Formula  Space group  System  Method  Remark  Result
alpha-quartz SiO2  P3221  C on Si's site, charge -1, spin 1/2, about C1 symmetry, nucleus: O with 1 C at 1.36 Å and 1 Si at 1.63 Å, 1.36 Å from the atom with the most spin, the lower in isotropic coupling's size of 2 such  r2SCAN on HSE06 geometries  this charge is never the stable one  electric quadrupole interaction constant eQV_zz/h of O-17 -9.07 MHz; spin-up minus spin-down electron count in the atom's Voronoi cell 0.092 electrons
dissociation of adsorbed CH3CHC(O)CHCHCHC into adsorbed CH3CHC(O)CCHCHC and H on Ir(111)  -  -  RPBE//rev-vdW-DF2  -  transition-state energy relative to the adsorbed reactant 0.66 eV
gas-phase reaction BiH2(OH) → BiH + H2O  -  -  transition-state theory on r2SCAN-D4//PBE0-D3(BJ)  not checked against measurements; the products need a change of spin  log10 of the first-order rate coefficient at the high-pressure limit, in s⁻¹, at 200 °C -3.0; log10 of the first-order rate coefficient at the high-pressure limit, in s⁻¹, at 300 °C -0.1; log10 of the first-order rate coefficient at the high-pressure limit, in s⁻¹, at 400 °C 1.9
fluorinated wurtzite ZnO(10-10), with 11.9 F per nm²  -  reaction Zn(Me2amd)2* → Zn vacancy + Zn(Me2amd)2(g) (Me2amd = N,N'-dimethylacetamidinate) at a top Zn atom (originally bonded to 4 F and 1 O), 1.34 nm² cell  RPBE//r2SCAN+rVV10  not checked against measurements; the surface is metastable, as it has a lower form  energy required for desorption of the etch product 0.02 eV